Computed values

According to r²SCAN+D3(BJ), a free-standing 2D crystal of P-aurous bromide (number of layers: 4) (remark: doubtful) has a harmonic mean of the directional hole effective masses of 0.498 mₑ.
According to optB88-vdW, Sn<sub>3</sub>Si<sub>2</sub>GeO<sub>12</sub> in P2 has a harmonic mean of the directional hole effective masses of 2.916 mₑ.
According to PBEsol, the scandium indium aluminum oxide ScIn<sub>2</sub>AlO<sub>6</sub> in R3 (remark: doubtful) has a harmonic mean of the directional hole effective masses of 2.436 mₑ.
According to GLLB-SC, Ge<sub>2</sub>SSe in P2<sub>1</sub>/m (remark: doubtful) has a harmonic mean of the directional hole effective masses of 0.535 mₑ.
According to r2SCAN, a free-standing 2D crystal of beta-zirconium chloronitride (1 monolayer) has a harmonic mean of the directional hole effective masses of 2.196 mₑ.
At the rev-vdW-DF2 level, Ge<sub>4</sub>Se<sub>3</sub>S in Pm shows a harmonic mean of the directional hole effective masses of 0.471 mₑ and an alloy formation enthalpy from the Pnma parent compounds GeSe and GeS of 4.577 meV atom⁻¹.
According to PBEsol, SnSiO<sub>4</sub> in P321 has a harmonic mean of the directional hole effective masses of 1.527 mₑ.
According to RPBE, a free-standing 2D crystal of α-germanium(II) selenide in Pnma (number of layers: 3) (remark: doubtful) has a harmonic mean of the directional hole effective masses of 0.231 mₑ.